Simulation summary

Formula  Symmetry  System  Method  Remark  Result
Cu10In5B5Se18Br2  P1, #1  distant dopant pair  DFT-HSE06  -  calculated largest Eg near the Fermi energy 1.270 eV; calculated occupied-unoccupied gap 1.270 eV
Gd3CI3  P21/m, #11  -  HISS  -  maximum site-projected spin moment 7.119 μ_B
GdCuO3  Pnma, #62  -  DFT-PBEsol  -  cell parameter a 6.236 Å; b 6.997 Å; cell length c 5.225 Å; crystallographic density Dx 7.830 g cm⁻³; average nearest-neighbor distance 1.945 Å; minimum distance between any two atoms 1.842 Å
Sn2ZnO3  Pmmn, #59  -  MGGAC  -  calculated largest Eg near the Fermi energy 1.085 eV; calculated occupied-unoccupied gap 1.085 eV
Ti4N2PSb  P-6m2, #187  neutral Sb-on-P antisite, cell size N_atoms = 32  DFT-PBEsol  -  average DOS within approximately ±0.4 eV of the Fermi level 0.513 states/eV per atom
Zr3AlC2 MAX phase  -  -  DFT-HSE06  -  average DOS within approximately ±0.4 eV of the Fermi level 0.219 states/eV per atom
BaMnP2Se8  P-3, #147  (10-10) face, film 10.5 angstroms in thickness  r2SCAN+rVV10  -  conduction band minimum below the vacuum level 5.58 eV
PdAl  P213, #198  Ni substituting for Al, substitution level 1/16  DFT-PBEsol  -  average DOS within approximately ±0.4 eV of the Fermi level 0.394 states/eV per atom
Ag5Cu  P4/mmm, #123  neutral Ag vacancy (site 3 of 3), 24-atom simulation cell, Cu-rich chemical potentials  DFT-HSE06  doubtful: it includes the strain energy of another functional's geometry  defect formation enthalpy ΔHf 0.86 eV
Ti3Ir2In3  P-62m, #189  Sc substituting for Ti, substitution level 1/9  DFT-r2SCAN  -  energy of substitution -0.41 eV
Hf5In2  P-1  Pb substituting for In, 1 in 8  DFT-HSE06  doubtful: it includes the strain energy of another functional's geometry  energy of substitution 0.28 eV
HfPd9Zn2  P4/mmm, #123  In substituting for Zn, substitution level 1/4  DFT-PBEsol  -  energy of substitution -0.57 eV
LaYBi  P4/nmm, #129  -  DFT-HSE06  -  atomic volume 32.5 Å³/atom
Ga4BNP4  Cm, #8  (0 1 0) face, film 3.6 angstroms in thickness  DFT-PBEsol  -  specific surface energy 0.54 J/m2
Rb2AgRhCl6  P-3m1, #164  -  r2SCAN+D3(BJ)-ATM  -  formation energy per atom -1.45 eV atom⁻¹
Ba2Pt3PdZn4  P-4m2, #115  neutral Zn vacancy (site 2 of 3), vs. pure elements, 30 atoms/cell  DFT-r2SCAN  -  defect formation enthalpy ΔHf 1.33 eV
ScRuCo2C  P4/mmm, #123  -  LAK  -  average DOS within approximately ±0.4 eV of the Fermi level 0.374 states/eV per atom; spin polarization near the Fermi level 6.48 %; maximum site-projected spin moment 1.361 μ_B
Sn3Ge4  P-1, #2  neutral Sn vacancy (site 3 of 3), 28-atom simulation cell, Ge-rich chemical potentials  PET-OMat-S (machine-learned potential)  -  defect formation enthalpy ΔHf 1.79 eV
Pd2Au3CuSn6  C2/m, #12  (1 1 0) face, film 12.3 angstroms in thickness  DFT-PBEsol  -  specific surface energy 0.95 J/m2
V6AlGe  Pm-3, #200  As substituting for Ge, substitution level 1/4  PBEsol+DMFT  -  largest screened d-shell local moment in the paramagnetic phase 0.390 μ_B; maximum short-time (τ = 0) d-shell moment 1.913 μ_B
Fe3Co3NiPt  C2/m, #12  -  AM05  -  total magnetic moment per atom 1.71 μB per atom
V7Zn  R-3m, #166  neutral vanadium vacancy (next to 13 V and 1 Zn), cell size N_atoms = 32  HSEsol  -  average DOS within approximately ±0.4 eV of the Fermi level 0.837 states/eV per atom
tungsten diphosphide  C2/m, #12  Sn substituting for P (8-fold site), substitution level 1/24  r2SCAN+SOC  -  average DOS within approximately ±0.4 eV of the Fermi level 0.316 states/eV per atom
Hf2Zr2Ni3As8  P-4m2, #115  Pb substituting for As (site 4 of 4), 6.25% Pb doping  r2SCAN+rVV10  -  average DOS within approximately ±0.4 eV of the Fermi level 0.456 states/eV per atom
Cd6SSe2Te3  Pmm2, #25  Sb substituting for Se, substitution level 1/4  r2SCAN+rVV10  doubtful: it includes the strain energy of another functional's geometry  energy of substitution 2.15 eV
InAl3P4  R3m, #160  -  HISS  -  calculated largest Eg near the Fermi energy 2.127 eV; calculated occupied-unoccupied gap 2.127 eV
Ta2WMoN4  P3m1, #156  O substituting for N (next to 6 Ta), substitution level 1/16  DFT-r2SCAN  -  average DOS within approximately ±0.4 eV of the Fermi level 0.295 states/eV per atom
La6Ag2Zn  P-3m1, #164  -  SG4  -  calculated energy band gap 0.00 eV
Au4In3Sn3Sb2  Cm, #8  neutral Sb-on-Au antisite (next to 5 In and 3 Sb), vs. pure elements, 36 atoms/cell  r2SCAN+SOC  doubtful: it includes the strain energy of another functional's geometry  defect formation enthalpy ΔHf 1.37 eV
SnGePb3Si3  Cm, #8  -  SCAN  -  average DOS within approximately ±0.4 eV of the Fermi level 0.136 states/eV per atom
LaPt2Zn2  I4/mmm, #139  Au substituting for Zn, substitution level 1/10  DFT-r2SCAN  -  cell parameter a 4.041 Å; cell length c 11.98 Å; average distance from the impurity site to the 8 nearest atoms 2.794 Å; ΔV_atom/V_atom 0.759 %
MgHgS2  P1, #1  Zn substituting for Mg (site 1 of 2), substitution level 1/8  r2SCAN+SOC  doubtful: it includes the strain energy of another functional's geometry  energy of substitution 1.39 eV